First-principles data

## Cu2ZnO4 [#13]
r2SCAN results
G: 33 GPa
E: 86 GPa

## Li6Mn2ON2S [P-1]
r2SCAN results
G: 37 GPa
E: 91 GPa